DFT-r2SCAN run on wurtzite-type AlN with zinc substituted on 8.33% and titanium on 8.33% of the cation sites, (0001)-oriented film at +3% biaxial strain, single Al40Zn4Ti4N48 special quasirandom structure (remark: the same calculation in r2SCAN+rVV10 missed its lab check) finished: ε_∞ perpendicular to c = 4.78, ion-clamped dielectric constant parallel to c = 5.14
DFT-HSE06 run on wurtzite-type AlN with zinc substituted on 25% and zirconium on 25% of the cation sites, fully relaxed Al24Zn12Zr12N48 supercell, one special quasi-random structure (remark: the same calculation in r2SCAN+rVV10 missed its lab check) finished: ε_∞ perpendicular to c = 5.34, ion-clamped dielectric constant parallel to c = 5.52
DFT (LDA) run on wurtzite-type GaN with zinc substituted on 6.25% and molybdenum on 2.08% of the cation sites, fully relaxed Ga44Zn3MoN48 supercell, one special quasi-random structure (remark: the same calculation in r2SCAN+rVV10 missed its lab check) finished: ε_∞ perpendicular to c = 6.05, ion-clamped dielectric constant parallel to c = 6.36
DFT-PBEsol run on wurtzite-type Al0.67Sc0.33N with magnesium substituted on 2.08% and titanium on 2.08% of the cation sites, fully relaxed Al30Sc16TiMgN48 supercell, one special quasi-random structure (remark: the same calculation in r2SCAN+rVV10 missed its lab check) finished: ε_∞ perpendicular to c = 5.49, ion-clamped dielectric constant parallel to c = 5.85